Computed values

* CuAu-ordered Ga0.5Al0.5As: MACE-MPA-0 (machine-learned potential) frequency of the lowest Γ-point optical mode (negative values denote imaginary frequencies) 92.75 cm-1
* tetragonal RuCo2Ni2Si10 in I4mm, P = 8 GPa: GGA-PBEsol V/N 13 Å^3/atom
* monoclinic ordered HgSe0.5Te0.5 in P2: GGA-PBEsol average Hg-site bond length (4 nearest neighbors) 2.848 Å
* cubic Fe3Au in Pm-3m: DFT-LDA elastic constant C44 132.1 GPa, highest spin moment of any atom 2.367 μ_B, ν (Hill average) 0.286, speed of sound (longitudinal, polycrystalline) 4.773 km s⁻¹, transverse wave speed c_T in a polycrystalline solid 2.611 km s⁻¹, Debye temperature from elastic constants 375.9 K
* trigonal PbCdS2 in P3m1: CHGNet 0.3.0 (machine-learned potential) V/N 30 Å^3/atom
* WMo2N3 in P63/mmc, at 7.5 GPa: GGA-PBEsol density of states within about 0.4 eV of the Fermi energy 0.440 states/eV per atom
* Sn6S in P-31c, +1% biaxial strain in the (0001) plane, other dimensions held: vdW-DF theoretical energy gap 0.0 eV
* rhombohedral ordered Sn0.5Ge0.5S in R-3m: SevenNet-l3i5 (machine-learned potential) V/N 23 Å^3/atom
* fluorite-type platinum dialuminide in Fm-3m, constrained to the PtGa2 lattice: MS2 density of states within about 0.2 eV of the Fermi energy 0.389 states/eV per atom, average band velocity magnitude at E_F 10.10 10⁵ m/s
* rhombohedral ZrVWC2 in R3m: RPBE (remark: doubtful: it includes the strain energy of another functional's geometry) formation energy per atom -0.4 eV atom⁻¹
* trigonal Pb2CoSe2Te in P3m1: MACE-MPA-0 (machine-learned potential) modulus of rigidity (Hill average) 15.48 GPa, Hill Young's modulus E_H 41.84 GPa, elastic constant C11 76.14 GPa, elastic constant C12 26.72 GPa, elastic constant C13 41.61 GPa, elastic constant C33 51.95 GPa
* tetragonal La2AuAgAl6 in P4mm, under uniaxial strain of +2% in the [010] direction: GGA-PBEsol density of states within about 0.2 eV of the Fermi energy 0.267 states/eV per atom, strain energy 2.795 meV atom⁻¹, uniaxial stress (tension positive) 2.227 GPa